Computed values

With DFT-r2SCAN, we obtain for Na3La2(BO3)3 [Amm2, No. 38] a computed E_g (direct) of 4.42 eV. With DFT-r2SCAN, we obtain for tetragonal yttrium dicarbide a one-dimensional rms displacement of Y atoms at 298 K of 0.082 angstrom and a one-dimensional rms displacement of C atoms at 298 K of 0.086 angstrom.